Computed values

1. α-quartz SiO2 (P3221), F on O's site next to Ge on Si's site, in its lowest form at each charge: HSE06 hybrid DFT (remark: not checked against measurements) change in defect formation energy at -1.5% volumetric strain under hydrostatic deformation, charge state +1, Fermi level at the VBM -5 meV, change in defect formation energy at +1.5% volumetric strain under hydrostatic deformation, charge state +1, Fermi level at the VBM 10 meV, ΔE_form (-2% biaxial strain, (001) plane, q = +1, E_F at VBM) -25 meV, ΔE_form (+2% biaxial strain, (001) plane, q = +1, E_F at VBM) 44 meV, E_form(ε = -1%) − E_form(ε = 0), uniaxial σ ∥ [100], q = +1, E_F = E_V, lowest-energy orientation -15 meV, E_form(ε = +1%) − E_form(ε = 0), uniaxial σ ∥ [100], q = +1, E_F = E_V, lowest-energy orientation 10 meV
2. HZO (Pc, no. 7), Mg_Hf-W_Hf associate, atomically ordered alloy, global-minimum geometry for each charge state q: HSE06 hybrid DFT (remark: not checked against measurements) change in defect formation energy at -1.5% volumetric strain under hydrostatic deformation, charge state 0 -76 meV, change in defect formation energy at +1.5% volumetric strain under hydrostatic deformation, charge state 0 47 meV, formation enthalpy change of the defect in charge state 0 with -2% equibiaxial strain in the (001) plane -205 meV, ΔE^f (q = 0, σ ∥ [100], ε = -1%) -10 meV, ΔE^f (q = 0, σ ∥ [100], ε = +1%) -10 meV
3. wurtzite GaN (P63mc), Cd on Ga's site next to Si on Ga's site, in its lowest form at each charge: HSE06 hybrid DFT (remark: not checked against measurements) change in defect formation energy at -1.5% volumetric strain under hydrostatic deformation, charge state +1, Fermi level at the VBM 59 meV, change in defect formation energy at +1.5% volumetric strain under hydrostatic deformation, charge state +1, Fermi level at the VBM -58 meV, ΔE_form (-2% biaxial strain, (001) plane, q = +1, E_F at VBM) 133 meV, ΔE_form (+2% biaxial strain, (001) plane, q = +1, E_F at VBM) -42 meV, E_form(ε = -1%) − E_form(ε = 0), uniaxial σ ∥ [100], q = +1, E_F = E_V, lowest-energy orientation 28 meV, E_form(ε = +1%) − E_form(ε = 0), uniaxial σ ∥ [100], q = +1, E_F = E_V, lowest-energy orientation -31 meV
4. α-quartz germania, Hf_Ge-N_O associate, charge-state-specific ground-state geometry: HSE06 hybrid DFT (remark: the pair may not be bound; the supercell may bias an open shell's anisotropy; not checked against measurements) change in defect formation energy at -1.5% volumetric strain under hydrostatic deformation, charge state 0 73 meV, change in defect formation energy at +1.5% volumetric strain under hydrostatic deformation, charge state 0 -75 meV, formation enthalpy change of the defect in charge state 0 with -2% equibiaxial strain in the (001) plane 149 meV, formation enthalpy change of the defect in charge state 0 with +2% equibiaxial strain in the (001) plane -158 meV, strain-induced shift in formation energy for the lowest-energy defect orientation, uniaxial stress along [100], -1% strain, q = 0 -9 meV, strain-induced shift in formation energy for the lowest-energy defect orientation, uniaxial stress along [100], +1% strain, q = 0 -55 meV
5. beta-gallium(III) oxide, Li_Ga-Zn_Ga associate, charge-state-specific ground-state geometry: HSE06 hybrid DFT (remark: not checked against measurements) change in defect formation energy at -1.5% volumetric strain under hydrostatic deformation, charge state -1, Fermi level at the VBM 122 meV, change in defect formation energy at +1.5% volumetric strain under hydrostatic deformation, charge state -1, Fermi level at the VBM -131 meV, ΔE_form (-2% biaxial strain, (001) plane, q = -1, E_F at VBM) 354 meV, ΔE_form (+2% biaxial strain, (001) plane, q = -1, E_F at VBM) -537 meV, strain-induced shift in formation energy for charge state q = -1 with E_F at the valence band maximum, uniaxial stress along [100], ε = -1% 118 meV, strain-induced shift in formation energy for charge state q = -1 with E_F at the valence band maximum, uniaxial stress along [100], ε = +1% -121 meV
6. β-silicon carbide, C_Si-N_C associate, charge-state-specific ground-state geometry: HSE06 hybrid DFT (remark: not checked against measurements) change in defect formation energy at -1.5% volumetric strain under hydrostatic deformation, charge state +1, Fermi level at the VBM -198 meV, change in defect formation energy at +1.5% volumetric strain under hydrostatic deformation, charge state +1, Fermi level at the VBM 190 meV, E_f(ε) − E_f(0) for charge state q = +1 with E_F at the VBM, biaxial strain ε = -2% in the (001) plane, most favorable orientation -285 meV, E_f(ε) − E_f(0) for charge state q = +1 with E_F at the VBM, biaxial strain ε = +2% in the (001) plane, most favorable orientation 466 meV, E_form(ε = -1%) − E_form(ε = 0), uniaxial σ ∥ [110], q = +1, E_F = E_V, lowest-energy orientation -98 meV, E_form(ε = +1%) − E_form(ε = 0), uniaxial σ ∥ [110], q = +1, E_F = E_V, lowest-energy orientation 50 meV
7. CuAu-type InGaAs₂, C_As-Te_As associate, atomically ordered alloy, global-minimum geometry for each charge state q: HSE06 hybrid DFT (remark: not checked against measurements) change in defect formation energy at -1.5% volumetric strain under hydrostatic deformation, charge state 0 -101 meV, change in defect formation energy at +1.5% volumetric strain under hydrostatic deformation, charge state 0 96 meV, formation enthalpy change of the defect in charge state 0 with -2% equibiaxial strain in the (001) plane -120 meV, formation enthalpy change of the defect in charge state 0 with +2% equibiaxial strain in the (001) plane 104 meV, formation enthalpy change of the defect in charge state 0 with uniaxial loading along the tetragonal-cell [100] direction to -1% strain, preferred orientation -33 meV, formation enthalpy change of the defect in charge state 0 with uniaxial loading along the tetragonal-cell [100] direction to +1% strain, preferred orientation 21 meV
8. α-germanium, Bi_Ge-S_Ge associate, charge-state-specific ground-state geometry: HSE06 hybrid DFT change in defect formation energy at -1.5% volumetric strain under hydrostatic deformation, charge state -1, Fermi level at the VBM 99 meV, change in defect formation energy at +1.5% volumetric strain under hydrostatic deformation, charge state -1, Fermi level at the VBM -104 meV, E_f(ε) − E_f(0) for charge state q = -1 with E_F at the VBM, biaxial strain ε = -2% in the (001) plane, most favorable orientation -164 meV, E_f(ε) − E_f(0) for charge state q = -1 with E_F at the VBM, biaxial strain ε = +2% in the (001) plane, most favorable orientation -498 meV, E_form(ε = -1%) − E_form(ε = 0), uniaxial σ ∥ [110], q = -1, E_F = E_V, lowest-energy orientation -99 meV
9. cubic indium(III) oxide, Zn_In-Zr_In associate, charge-state-specific ground-state geometry: HSE06 hybrid DFT (remark: the supercell may bias an open shell's anisotropy; not checked against measurements) change in defect formation energy at -1.5% volumetric strain under hydrostatic deformation, charge state +1, Fermi level at the VBM -53 meV, change in defect formation energy at +1.5% volumetric strain under hydrostatic deformation, charge state +1, Fermi level at the VBM 47 meV, E_f(ε) − E_f(0) for charge state q = +1 with E_F at the VBM, biaxial strain ε = -2% in the (001) plane, most favorable orientation -140 meV, E_f(ε) − E_f(0) for charge state q = +1 with E_F at the VBM, biaxial strain ε = +2% in the (001) plane, most favorable orientation 31 meV, E_form(ε = -1%) − E_form(ε = 0), uniaxial σ ∥ [110], q = +1, E_F = E_V, lowest-energy orientation -32 meV, E_form(ε = +1%) − E_form(ε = 0), uniaxial σ ∥ [110], q = +1, E_F = E_V, lowest-energy orientation 2 meV
10. hexagonal lanthana (P3̄m1, no. 164), F_O-Zr_La associate, charge-state-specific ground-state geometry: HSE06 hybrid DFT (remark: the supercell may bias an open shell's anisotropy; not checked against measurements) change in defect formation energy at -1.5% volumetric strain under hydrostatic deformation, charge state +1, Fermi level at the VBM -18 meV, change in defect formation energy at +1.5% volumetric strain under hydrostatic deformation, charge state +1, Fermi level at the VBM 0 meV, ΔE_form (-2% biaxial strain, (001) plane, q = +1, E_F at VBM) -51 meV, E_form(ε = -1%) − E_form(ε = 0), uniaxial σ ∥ [100], q = +1, E_F = E_V, lowest-energy orientation -5 meV, E_form(ε = +1%) − E_form(ε = 0), uniaxial σ ∥ [100], q = +1, E_F = E_V, lowest-energy orientation -24 meV
11. cubic yttria, Y-site vanadium, charge-state-specific ground-state geometry: HSE06 hybrid DFT (remark: the supercell may bias an open shell's anisotropy; not checked against measurements) change in defect formation energy at -1.5% volumetric strain under hydrostatic deformation, charge state +1, Fermi level at the VBM -207 meV, change in defect formation energy at +1.5% volumetric strain under hydrostatic deformation, charge state +1, Fermi level at the VBM 189 meV, E_f(ε) − E_f(0) for charge state q = +1 with E_F at the VBM, biaxial strain ε = -2% in the (001) plane, most favorable orientation -290 meV, E_f(ε) − E_f(0) for charge state q = +1 with E_F at the VBM, biaxial strain ε = +2% in the (001) plane, most favorable orientation 246 meV, E_form(ε = -1%) − E_form(ε = 0), uniaxial σ ∥ [110], q = +1, E_F = E_V, lowest-energy orientation -58 meV, E_form(ε = +1%) − E_form(ε = 0), uniaxial σ ∥ [110], q = +1, E_F = E_V, lowest-energy orientation 50 meV
12. monoclinic hafnia (P2₁/c, no. 14), In_Hf-Ti_Hf associate, charge-state-specific ground-state geometry: HSE06 hybrid DFT (remark: the pair may not be bound; the supercell may bias an open shell's anisotropy; not checked against measurements) change in defect formation energy at -1.5% volumetric strain under hydrostatic deformation, charge state -2, Fermi level at the VBM 70 meV, change in defect formation energy at +1.5% volumetric strain under hydrostatic deformation, charge state -2, Fermi level at the VBM -42 meV, ΔE_form (-2% biaxial strain, (001) plane, q = -2, E_F at VBM) 165 meV, ΔE_form (+2% biaxial strain, (001) plane, q = -2, E_F at VBM) -127 meV, strain-induced shift in formation energy for charge state q = -2 with E_F at the valence band maximum, uniaxial stress along [100], ε = -1% 84 meV, strain-induced shift in formation energy for charge state q = -2 with E_F at the valence band maximum, uniaxial stress along [100], ε = +1% -83 meV
13. silicon-I, substitutional Au next to a vanadium interstitial, charge-state-specific ground-state geometry: HSE06 hybrid DFT (remark: the spin is unsure) change in defect formation energy at -1.5% volumetric strain under hydrostatic deformation, charge state +1, Fermi level at the VBM 99 meV, change in defect formation energy at +1.5% volumetric strain under hydrostatic deformation, charge state +1, Fermi level at the VBM -96 meV, E_f(ε) − E_f(0) for charge state q = +1 with E_F at the VBM, biaxial strain ε = -2% in the (001) plane, most favorable orientation 38 meV, E_f(ε) − E_f(0) for charge state q = +1 with E_F at the VBM, biaxial strain ε = +2% in the (001) plane, most favorable orientation -91 meV, E_form(ε = -1%) − E_form(ε = 0), uniaxial σ ∥ [110], q = +1, E_F = E_V, lowest-energy orientation 63 meV, E_form(ε = +1%) − E_form(ε = 0), uniaxial σ ∥ [110], q = +1, E_F = E_V, lowest-energy orientation -25 meV
14. rhombohedral perovskite LAO, Sr_La, charge-state-specific ground-state geometry: HSE06 hybrid DFT (remark: rough, as the host's stress is far from linear; the supercell may bias an open shell's anisotropy; not checked against measurements) change in defect formation energy at -1.5% volumetric strain under hydrostatic deformation, charge state 0 10 meV, change in defect formation energy at +1.5% volumetric strain under hydrostatic deformation, charge state 0 -14 meV, formation enthalpy change of the defect in charge state 0 with +2% equibiaxial strain in the (001) plane -80 meV, strain-induced shift in formation energy for the lowest-energy defect orientation, uniaxial stress along [100], -1% strain, q = 0 5 meV, strain-induced shift in formation energy for the lowest-energy defect orientation, uniaxial stress along [100], +1% strain, q = 0 -18 meV
15. magnesium oxide (Fm3̄m, no. 225), Li_Mg-Ti_Mg associate, charge-state-specific ground-state geometry: HSE06 hybrid DFT (remark: the supercell may bias an open shell's anisotropy; not checked against measurements) change in defect formation energy at -1.5% volumetric strain under hydrostatic deformation, charge state -1, Fermi level at the VBM 60 meV, change in defect formation energy at +1.5% volumetric strain under hydrostatic deformation, charge state -1, Fermi level at the VBM -60 meV, E_f(ε) − E_f(0) for charge state q = -1 with E_F at the VBM, biaxial strain ε = -2% in the (001) plane, most favorable orientation 9 meV, E_f(ε) − E_f(0) for charge state q = -1 with E_F at the VBM, biaxial strain ε = +2% in the (001) plane, most favorable orientation -162 meV, E_form(ε = -1%) − E_form(ε = 0), uniaxial σ ∥ [110], q = -1, E_F = E_V, lowest-energy orientation -21 meV, E_form(ε = +1%) − E_form(ε = 0), uniaxial σ ∥ [110], q = -1, E_F = E_V, lowest-energy orientation -79 meV
16. zinc-blende GaSb (F-43m), Zn on Ga's site next to a vacancy of Sb, in its lowest form at each charge: HSE06 hybrid DFT (remark: not checked against measurements) change in defect formation energy at -1.5% volumetric strain under hydrostatic deformation, charge state 0 -84 meV, change in defect formation energy at +1.5% volumetric strain under hydrostatic deformation, charge state 0 64 meV, change in defect formation energy at -2% biaxial strain in the (001) plane, most favorable orientation, charge state 0 -308 meV, change in defect formation energy at +2% biaxial strain in the (001) plane, most favorable orientation, charge state 0 4 meV, strain-induced shift in formation energy for the lowest-energy defect orientation, uniaxial stress along [110], -1% strain, q = 0 -122 meV, strain-induced shift in formation energy for the lowest-energy defect orientation, uniaxial stress along [110], +1% strain, q = 0 -3 meV
17. c-boron nitride, C_B-Si_B associate, charge-state-specific ground-state geometry: HSE06 hybrid DFT (remark: not checked against measurements) change in defect formation energy at -1.5% volumetric strain under hydrostatic deformation, charge state 0 309 meV, change in defect formation energy at +1.5% volumetric strain under hydrostatic deformation, charge state 0 -302 meV, change in defect formation energy at -2% biaxial strain in the (001) plane, most favorable orientation, charge state 0 523 meV, change in defect formation energy at +2% biaxial strain in the (001) plane, most favorable orientation, charge state 0 -685 meV, strain-induced shift in formation energy for the lowest-energy defect orientation, uniaxial stress along [110], -1% strain, q = 0 71 meV, strain-induced shift in formation energy for the lowest-energy defect orientation, uniaxial stress along [110], +1% strain, q = 0 -280 meV
18. theta-aluminum oxide, Si_Al-Si_Al associate, charge-state-specific ground-state geometry: HSE06 hybrid DFT (remark: the pair may not be bound; not checked against measurements) change in defect formation energy at -1.5% volumetric strain under hydrostatic deformation, charge state +2, Fermi level at the VBM -58 meV, change in defect formation energy at +1.5% volumetric strain under hydrostatic deformation, charge state +2, Fermi level at the VBM 52 meV, ΔE_form (-2% biaxial strain, (001) plane, q = +2, E_F at VBM) -55 meV, ΔE_form (+2% biaxial strain, (001) plane, q = +2, E_F at VBM) 42 meV, strain-induced shift in formation energy for charge state q = +2 with E_F at the valence band maximum, uniaxial stress along [100], ε = -1% 11 meV, strain-induced shift in formation energy for charge state q = +2 with E_F at the valence band maximum, uniaxial stress along [100], ε = +1% -16 meV